| Formula | Space group | Functional | Result |
|---|---|---|---|
| C₃₂H₃₀N₄O₁₀ | No. 2 | r²SCAN+rVV10 shifted to the HSE06 gap | long-wavelength index of refraction 1.80; high-frequency dielectric constant 3.26; optical constant n at 589 nm 1.88; optical anisotropy Δn in the long-wavelength limit 0.434; Δn(589 nm) 0.531; Abbe number 14 |
| Cs2GdHoSe4 | P-3m1 | r²SCAN+rVV10 shifted to the HSE06 gap | long-wavelength index of refraction 2.30; high-frequency dielectric constant 5.28; optical constant n at 589 nm 2.45; optical anisotropy Δn in the long-wavelength limit 0.070; Δn(589 nm) 0.102; E_onset (direct absorption, α = 1/μm) 3.23 eV |
| LiPuVF6 | P-31c | r²SCAN+U shifted to the HSE06 gap | long-wavelength index of refraction 1.61; high-frequency dielectric constant 2.59; optical constant n at 589 nm 1.70; optical anisotropy Δn in the long-wavelength limit 0.067; Δn(589 nm) 0.137; E_onset (direct absorption, α = 1/μm) 2.69 eV |
| Sr2CaMoO6 | P21/c | r²SCAN shifted to the HSE06 gap | long-wavelength index of refraction 2.10; high-frequency dielectric constant 4.43; optical constant n at 589 nm 2.18; optical anisotropy Δn in the long-wavelength limit 0.013; Δn(589 nm) 0.015; Abbe number 18 |
| BaMgTe₂ | No. 62 | r²SCAN+rVV10 shifted to the HSE06 gap | long-wavelength index of refraction 2.49; high-frequency dielectric constant 6.22; optical constant n at 589 nm 2.71; optical anisotropy Δn in the long-wavelength limit 0.060; Δn(589 nm) 0.114; E_onset (direct absorption, α = 1/μm) 2.73 eV |
| KInTe₂ | No. 140 | r²SCAN+rVV10 shifted to the HSE06 gap | long-wavelength index of refraction 2.64; high-frequency dielectric constant 6.98; optical constant n at 589 nm 2.99; optical anisotropy Δn in the long-wavelength limit 0.292; Δn(589 nm) 0.373; E_onset (direct absorption, α = 1/μm) 2.51 eV |
| K2BaAm2O7 | I4/mmm | r²SCAN shifted to the HSE06 gap | long-wavelength index of refraction 2.09; high-frequency dielectric constant 4.39; optical constant n at 589 nm 2.19; optical anisotropy Δn in the long-wavelength limit 0.066; Δn(589 nm) 0.053; Abbe number 13 |
| cesium neodymium tetraphosphate | No. 4 | r²SCAN shifted to the HSE06 gap | long-wavelength index of refraction 1.57; high-frequency dielectric constant 2.45; optical constant n at 589 nm 1.58; optical anisotropy Δn in the long-wavelength limit 0.009; Δn(589 nm) 0.009; Abbe number 75 |
| BaH2S8 | P-1 | r²SCAN+rVV10 shifted to the HSE06 gap | long-wavelength index of refraction 2.22; high-frequency dielectric constant 4.91; optical constant n at 589 nm 2.33; optical anisotropy Δn in the long-wavelength limit 0.392; Δn(589 nm) 0.482; Abbe number 13 |
| MgZnTe₂ | No. 156 | r²SCAN shifted to the HSE06 gap with spin–orbit coupling | long-wavelength index of refraction 2.49; high-frequency dielectric constant 6.18; optical constant n at 589 nm 2.74; optical anisotropy Δn in the long-wavelength limit 0.010; Δn(589 nm) 0.057; E_onset (direct absorption, α = 1/μm) 2.13 eV |
| Ga₂AlN₃ | No. 44 | r²SCAN shifted to the HSE06 gap | long-wavelength index of refraction 2.15; high-frequency dielectric constant 4.64; optical constant n at 589 nm 2.21; optical anisotropy Δn in the long-wavelength limit 0.004; Δn(589 nm) 0.003; Abbe number 30 |
| C8H13CdCl2N5O4 | P-1 | r²SCAN+rVV10 shifted to the HSE06 gap | long-wavelength index of refraction 1.73; high-frequency dielectric constant 3.01; optical constant n at 589 nm 1.77; optical anisotropy Δn in the long-wavelength limit 0.233; Δn(589 nm) 0.266; Abbe number 27 |